Computed values

At the DFT-PBEsol level, Ag5Sn [P-62m, #189] (biaxially strained by +1% in the (0001) plane) shows a frequency of the lowest Γ-point optical mode (negative values denote imaginary frequencies) of 69.65 cm-1.

At the DFT-r2SCAN level, CdY2PbO6 [R3] (on the lattice of CdBi2PbO6) shows a frequency of the lowest Γ-point optical mode (negative values denote imaginary frequencies) of 85.13 cm-1.

At the Stillinger-Weber (force field) level, Cd2HgZnS4 [P3m1, #156] shows a frequency of the lowest Γ-point optical mode (negative values denote imaginary frequencies) of 51.16 cm-1.

According to DFT-r2SCAN, MgSc2HfN4 [P2/m, #10] (ε_[100] = +1%, uniaxial) has a frequency of the lowest Γ-point optical mode (negative values denote imaginary frequencies) of 121.0 cm-1.

According to PET-OMAD-S (machine-learned potential), TaNb2Au6In3 [Cmmm, #65] has a frequency of the lowest Γ-point optical mode (negative values denote imaginary frequencies) of 53.94 cm-1.

According to PET-MAD-S 1.6 (machine-learned potential), La2Zr3Zn2 [R3m, #160] has a frequency of the lowest Γ-point optical mode (negative values denote imaginary frequencies) of 39.65 cm-1.

At the SevenNet-0 (machine-learned potential) level, CuNiSn4 [P4/mmm, #123] shows a frequency of the lowest Γ-point optical mode (negative values denote imaginary frequencies) of 34.69 cm-1.

According to DFT-r2SCAN, Sr2GeO4 [Ama2, #40] (under biaxial strain of -3% in the (010) plane, other dimensions fixed) has a frequency of the lowest Γ-point optical mode (negative values denote imaginary frequencies) of 89.62 cm-1, a ⟨ε∞⟩ of 3.225 and a zero-frequency electronic refractive index (directional average) of 1.796.

At the PET-OMat-S (machine-learned potential) level, TaNiAl [Imma, #74] shows a frequency of the lowest Γ-point optical mode (negative values denote imaginary frequencies) of 72.12 cm-1.

According to DFT (LDA), AuCa [Cmcm] has a frequency of the lowest Γ-point optical mode (negative values denote imaginary frequencies) of 41.00 cm-1.

According to PET-OMat-S (machine-learned potential), SiGe [R-3m, #166] (under biaxial strain of +3% in the (11-20) plane, other dimensions fixed) has a frequency of the lowest Γ-point optical mode (negative values denote imaginary frequencies) of 56.55 cm-1.

At the SOGGA level, WRh3 [P63/mmc, #194] shows a frequency of the lowest Γ-point optical mode (negative values denote imaginary frequencies) of 114.2 cm-1.

According to HSE12s, AlB2-type ScB2 [P6/mmm, #191] (under biaxial strain of +1.6% in the (0001) plane, other dimensions fixed) has a frequency of the lowest Γ-point optical mode (negative values denote imaginary frequencies) of 411.6 cm-1.

At the DFT-PBEsol level, BeAg2GeS4 [I-4, #82] shows a frequency of the lowest Γ-point optical mode (negative values denote imaginary frequencies) of 35.80 cm-1, a ⟨ε∞⟩ of 7.847, an average lattice thermal conductivity at 300 K of 1.373 W/(m·K), a κ_lat ⊥ c at 300 K of 1.511 W/(m·K), a phonon thermal conductivity along the c-axis at 300 K of 1.097 W/(m·K) and a mean phonon thermal conductivity κph at 300 K, excluding phonon-isotope scattering of 1.379 W/(m·K).

According to DFT-r2SCAN, Zr3Zn [Pm-3m, #221] has a frequency of the lowest Γ-point optical mode (negative values denote imaginary frequencies) of 148.8 cm-1.

At the DFT-r2SCAN level, LiCa2AgBr6 [R3] (+4.5% uniaxial strain along [1-100]) shows a frequency of the lowest Γ-point optical mode (negative values denote imaginary frequencies) of 39.89 cm-1.